DFT results

## a 2-atom Sn cluster on bare TiN(100), lowest form found, unreacted with the surface
GGA-PBEsol results
remark: the same calculation in r2SCAN+rVV10 missed its lab check; the program warned about an electronic state
binding energy per atom against free atoms (positive if bound): 3.29 eV

## Y₂O₃ (bixbyite), (111) surface, no adsorbates, top Y atom (originally bonded to 5 O) carrying 1 Me2amd (the surface has 1 H on its O atoms; Me2amd = N,N'-dimethylacetamidinate), A = 1.94 nm² per surface cell
r2SCAN+rVV10 results
remark: a state may be metastable
Bader charge of the Y atom: 2.21 e
total Bader charge of the ligands: -0.81 e
outward displacement of the Y atom: 0.03 Å
length of the Y atom's shortest bond to the surface: 2.16 Å
number of the Y atom's remaining bonds to the surface: 5

## amorphous InGaZnO_x (In/Ga/Zn molar ratio 1/1/4), O atom (bonded to 1 In, 1 Ga and 1 Zn at 1.81 to 2.34 Å), quenched sample no. 4, free of defects
r2SCAN with semicore states results
remark: such values missed their lab check; a learned potential made the glass
quadrupole coupling C_Q of ¹⁷O: 4.78 MHz

## the gas-phase reaction Al(CH3CH(CH3)O)Cl2 → AlCl2 + CH3CH(CH3)O
a collision-limit estimate on ωB97M-V//PBE0-D3(BJ) with Lindemann falloff results
remark: not checked against measurements
log10 of an upper bound on the rate constant in s⁻¹ (300 °C, in 100 Pa of N2): -24.0

## wurtzite Al0.67Sc0.33N with Ga on 16.7% of the cation sites, (0001) film at -1% biaxial strain, one quasi-random Al24Sc16Ga8N48 cell, uniform polarization reversal through the layered hexagonal structure
HSE06 on r2SCAN+rVV10 geometries results
remark: not checked against measurements
switching barrier: 335.2 meV per formula unit

## β-gallia (C2/m), Nb at the Ga position (Nb(Ga)), minimum-energy configuration at every charge state
r²SCAN results
remark: the supercell may bias an open shell's anisotropy; not checked against measurements
lowest principal value of the elastic dipole (positive if it expands the crystal) (charge +1, Fermi level at the valence band top): 5.3 eV
middle principal value of the elastic dipole (positive if it expands the crystal) (charge +1, Fermi level at the valence band top): 6.8 eV
highest principal value of the elastic dipole (positive if it expands the crystal) (charge +1, Fermi level at the valence band top): 10.3 eV

## N₂O on the bare (110) surface of rutile TiO₂, molecularly adsorbed at 0.87 per nm²
HSE06-D3//r2SCAN+rVV10 results
remark: depends on the slab's thickness
adsorption energy (negative if bound): -0.49 eV

## gas-phase dissociation IrCp(NH3) → Ir(NH3) + Cp
PBE0-D3(BJ)//ωB97X-D3(BJ) results
remark: not checked against measurements
bond dissociation energy at 0 K: 3.57 eV